{"compound": "InGaAl₂N₄", "space_group": "R-3m", "method": "PET-OMat-S (machine-learned potential)", "volume [Å³ per atom]": 9.9}
{"compound": "Sn₃SiGe₃C₃", "space_group": "Cm", "method": "r2SCAN meta-GGA", "density of states within about 0.4 eV of the Fermi level [states/eV per atom]": 0.190, "highest zone-centre vibration of the computed cell [cm⁻¹]": 680.9}
{"compound": "CaPd₂Ga₃", "space_group": "P6/mmm", "method": "r2SCAN+SOC", "density of states within about 0.2 eV of the Fermi level [states/eV per atom]": 0.446}
{"compound": "Ga₃NP₂", "space_group": "Imm2", "system": "+0.8% biaxial strain in the (001) plane", "method": "r2SCAN meta-GGA", "energy relative to the unstrained cell [meV/atom]": 1.101, "mean in-plane stress, positive in tension [GPa]": 1.340}
{"compound": "Pb₂HgSeTe₂", "space_group": "P1", "method": "r2SCAN+rVV10", "remark": "doubtful: it includes the strain energy of another functional's geometry", "formation energy [eV per atom]": -0.37}
{"compound": "Nb₃IrPt₂", "space_group": "P4/mmm", "method": "DFT (PBEsol)", "density of states within about 0.2 eV of the Fermi level [states/eV per atom]": 0.658, "shear modulus (Hill average) [GPa]": 126.7, "Young's modulus (Hill average) [GPa]": 327.4, "elastic constant C11 [GPa]": 481.1, "elastic constant C12 [GPa]": 113.8, "elastic constant C13 [GPa]": 177.3}
{"compound": "NaAlVO₄", "space_group": "I-4", "method": "r2SCAN+rVV10", "remark": "doubtful: it includes the strain energy of another functional's geometry", "formation energy [eV per atom]": -2.71}
{"compound": "In₂Ga₃SbAs₄", "space_group": "R3m", "method": "PET-MAD-S 1.6 (machine-learned potential)", "lowest optical phonon at the zone centre (negative if imaginary) [cm⁻¹]": 33.00}
{"compound": "Mg₂YBiO₆", "space_group": "R3", "method": "r2SCAN+rVV10", "formation energy [eV per atom]": -2.55}
{"compound": "Sn₂TiS₃Se₃", "space_group": "P3m1", "system": "at 2 GPa", "method": "rVV10", "remark": "without LO-TO splitting", "highest zone-center phonon [cm⁻¹]": 325}
{"compound": "MnFeAl2", "space_group": "P4/mmm", "method": "DFT-LDA", "volume [Å³ per atom]": 11.6}
{"compound": "V₄TiO₈", "space_group": "C2/m", "method": "DFT (PBEsol)", "remark": "not the ground state", "volume [Å³ per atom]": 10.4}
{"compound": "Tl₂Ga₂S₃Te", "space_group": "P3m1", "system": "at 1 GPa", "method": "r2SCAN+D3(BJ)", "volume [Å³ per atom]": 26.0}
{"compound": "Ca₂Ni₄B₄ON", "space_group": "Cmmm", "method": "HSE06 hybrid DFT", "volume [Å³ per atom]": 10.4}
{"compound": "anti-ThCr2Si2-type La₂BiO₂", "system": "-0.8% biaxial strain in the (001) plane", "method": "r2SCAN meta-GGA", "lowest optical phonon at the zone centre (negative if imaginary) [cm⁻¹]": 60.91}
{"compound": "BeZn₃Te₄", "space_group": "R3m", "system": "+2.25% shear strain between [1-100] and [0001]", "method": "r2SCAN meta-GGA", "static dielectric constant": 10.0}